Simulation summary

Formula	Symmetry	Case	Method	Remark	Result
Si (silicon)	Fd-3m	interstitial hydrogen atom at a 90° Shockley partial dislocation, Burgers vector 1/6⟨112⟩, line along ⟨110⟩, glide plane (111), core structure: glide set, with the double-period reconstruction, one defect per 15.4 Å of line	HSE06 on r2SCAN geometries	the same calculation in r2SCAN missed its lab check	segregation energy to the dislocation for charge state +1, sign chosen so that positive means attraction 0.40 eV; segregation energy to the dislocation for charge state -1, sign chosen so that positive means attraction 0.56 eV
Mo (molybdenum)	Im-3m	niobium replacing molybdenum at the 71-degree mixed (1/2)⟨111⟩ dislocation, dislocation with b = 1/2⟨111⟩ lying along ⟨111⟩ in the (110) slip plane, defect–image distance 8.1 Å along the line	RPBE on PBEsol geometries	the same calculation in r2SCAN missed its lab check in other metals	defect–dislocation interaction energy, with attraction counted as positive 0.24 eV
W (tungsten)	Im-3m	interstitial hydrogen atom at the 1/2⟨111⟩ edge dislocation, dislocation with b = 1/2⟨111⟩ lying along ⟨112⟩ in the (110) slip plane, defect–image distance 7.7 Å along the line	RPBE on PBEsol geometries	the same calculation in r2SCAN missed its lab check	defect–dislocation interaction energy, with attraction counted as positive 0.83 eV
GaAs	F-43m	Ga vacancy at the Ga core of the 30° Shockley partial, Burgers vector 1/6⟨112⟩, line along ⟨110⟩, glide plane (111), core structure: glide set, with its core atoms paired along the line, one defect per 16.0 Å of line	r²SCAN	this method missed its lab check in Si	segregation energy to the dislocation for charge state 0, sign chosen so that positive means attraction 1.95 eV
SiC	P63mc	B on C's site at the C core of the basal 30° Shockley partial, 4H polytype, Burgers vector 1/3⟨1-100⟩, line along ⟨11-20⟩, glide plane (0001), core structure: glide set, with its core atoms paired along the line, one defect per 12.3 Å of line	r²SCAN	this method missed its lab check in Si	segregation energy to the dislocation for charge state -1, sign chosen so that positive means attraction 0.89 eV; segregation energy to the dislocation for charge state +1, sign chosen so that positive means attraction 1.89 eV; segregation energy to the dislocation for charge state 0, sign chosen so that positive means attraction 1.46 eV
GaN (gallium nitride)	P63mc	Ga-site Si at an a-type TED, Burgers vector 1/3⟨11-20⟩, line along [0001], glide plane (1-100), core structure: 8 ring, one defect per 10.4 Å of line	r²SCAN	this method missed its lab check in Si; the clean core has a lower form, which was corrected for	binding energy to the dislocation (positive = attractive) at a Fermi level 0.5 eV above the VBM 1.05 eV; binding energy to the dislocation (positive = attractive) at a Fermi level 2.03 eV above the VBM 1.74 eV
Cu (copper)	Fm-3m	gold replacing copper at the 60-degree (1/2)⟨110⟩ dislocation, dislocation with b = 1/2⟨110⟩ lying along ⟨110⟩ in the (111) slip plane, defect–image distance 7.6 Å along the line	r2SCAN on PBEsol geometries	this method missed its lab check	defect–dislocation interaction energy, with attraction counted as positive 0.27 eV
Ru (ruthenium)	P63/mmc	substitutional Nb solute on the Ru site at the core of a basal-slip ⟨a⟩ edge dislocation, b = 1/3⟨11-20⟩, line direction ⟨1-100⟩, slip plane (0001), one defect per 9.3 Å of dislocation line	PBEsol	the same calculation in r2SCAN missed its lab check in other metals	defect–dislocation interaction energy, with attraction counted as positive 1.19 eV
Ir (iridium)	Fm-3m	substitutional Ag (Ir site) at the 1/2⟨110⟩ dislocation of edge character, dislocation with b = 1/2⟨110⟩ lying along ⟨112⟩ in the (111) slip plane, defect–image distance 9.4 Å along the line	RPBE on PBEsol geometries	the same calculation in r2SCAN missed its lab check in other metals	defect–dislocation interaction energy, with attraction counted as positive 0.92 eV